Simulation summary

hybrid DFT (HSE06) gives AgBi2S3Cl (space group P2_1/m, No. 11) an optical permittivity ε_opt of 9.63, an optical index n of 3.10, a refractive index anisotropy (Δn) of 0.521, a R (below E_g) of 0.263 and an electronic contribution to the polarizability of 29.3 Å³ per formula unit.
DFT (r2SCAN) predicts that LiCdPO4 (space group Pna2_1, No. 33) has an optical permittivity ε_opt of 2.89, an ionic dielectric constant of 6.30, an optical index n of 1.70, a refractive index anisotropy (Δn) of 0.033, a R (below E_g) of 0.067 and an electronic contribution to the polarizability of 7.48 Å³ per formula unit.
hybrid DFT (HSE06) gives half-Heusler HfCoSb an optical permittivity ε_opt of 15.0, an optical index n of 3.88, a refractive index anisotropy (Δn) of 0.000, a R (below E_g) of 0.348 and an electronic contribution to the polarizability of 10.8 Å³ per formula unit.
r2SCAN+U and HSE06 gives KMnP4O12 (space group C2/m, No. 12) an optical permittivity ε_opt of 2.41, an ionic dielectric constant of 3.07, an optical index n of 1.55, a refractive index anisotropy (Δn) of 0.046, a R (below E_g) of 0.047 and an electronic contribution to the polarizability of 20.1 Å³ per formula unit.
r2SCAN and r2SCAN+rVV10 gives Cu2In2Te3S (space group C2, No. 5) an optical permittivity ε_opt of 11.3, an ionic dielectric constant of 2.69, an optical index n of 3.37, a refractive index anisotropy (Δn) of 0.171, a R (below E_g) of 0.294 and an electronic contribution to the polarizability of 40.5 Å³ per formula unit.
hybrid DFT (HSE06) gives La3AsS6 (space group Cmc2_1, No. 36) an optical permittivity ε_opt of 5.74, an optical index n of 2.40, a refractive index anisotropy (Δn) of 0.023, a R (below E_g) of 0.169 and an electronic contribution to the polarizability of 39.5 Å³ per formula unit.
hybrid DFT (HSE06) gives half-Heusler LuPtSb (space group F-43m) an optical permittivity ε_opt of 16.9, an optical index n of 4.11, a refractive index anisotropy (Δn) of 0.000, a R (below E_g) of 0.371 and an electronic contribution to the polarizability of 13.8 Å³ per formula unit.
r2SCAN+U and HSE06 predicts that Ni2FeTaO6 (space group R3, No. 146) has an optical permittivity ε_opt of 5.01, an ionic dielectric constant of 13.8, an optical index n of 2.24, a refractive index anisotropy (Δn) of 0.059, a R (below E_g) of 0.146 and an electronic contribution to the polarizability of 14.3 Å³ per formula unit.
DFT (r2SCAN) gives La2As4O9 (space group P-1, No. 2) an optical permittivity ε_opt of 3.71, an optical index n of 1.93, a refractive index anisotropy (Δn) of 0.066, a R (below E_g) of 0.100, an electronic contribution to the polarizability of 28.1 Å³ per formula unit and a maximum polar LO phonon wavenumber of 832 cm⁻¹.
hybrid DFT (HSE06) gives Na2Si2O5 (space group P21/c) an optical permittivity ε_opt of 2.26, an optical index n of 1.50, a refractive index anisotropy (Δn) of 0.015, a R (below E_g) of 0.040 and an electronic contribution to the polarizability of 8.22 Å³ per formula unit. Measurements on it find a refractive index of 1.5 (monoclinic, at 589 nm, least principal value).
DFT (r2SCAN) gives Ca3Ta2O8 (space group C2/c, No. 15) an optical permittivity ε_opt of 3.59, an ionic dielectric constant of 8.15, an optical index n of 1.89, a refractive index anisotropy (Δn) of 0.011, a R (below E_g) of 0.095 and an electronic contribution to the polarizability of 20.2 Å³ per formula unit.
hybrid DFT (HSE06) predicts that Sr2Al2O5 (space group Ima2, No. 46) has an optical permittivity ε_opt of 3.19, an optical index n of 1.79, a refractive index anisotropy (Δn) of 0.017, a R (below E_g) of 0.080 and an electronic contribution to the polarizability of 11.3 Å³ per formula unit.